Ta$_{3}$NbPt$_{5}$ (No. 44) by vdW-DF-cx (remark: doubtful: it includes the strain energy of another functional's geometry) → Ta$_{4}$Pt$_{5}$–Nb$_{4}$Pt$_{5}$ mixing energy (I4/mmm endmembers as reference) -1.327 meV atom⁻¹